Simulation summary

At the LDA level, Bi2Sr3Ba3SbCl3 (space group Cm) (remark: doubtful: it includes the strain energy of another functional's geometry) shows a mixing energy relative to BaSrSbCl and BaSrBiCl in the R3m structure of 0.146 meV per atom.